We ran HSE06 on vanadium (V, which isn't a vacancy) on Si's site next to a vacancy of C in 4H-SiC (space group P63mc) (4H polytype, charge +1, spin 1, on the hexagonal site of C and the hexagonal site of Si, about C3v symmetry, nucleus: Si with 3 C at 1.86 Å, 2.95 Å from the atom with the most spin, mean of 3 alike) (remark: the isotropic part lacks core polarization) and found that its smallest-magnitude principal value of the ²⁹Si hyperfine tensor is -1.17 MHz, its ²⁹Si hyperfine parameter A_2 (principal values ordered by magnitude) is 4.29 MHz and its largest-magnitude principal value of the ²⁹Si hyperfine tensor is 4.83 MHz.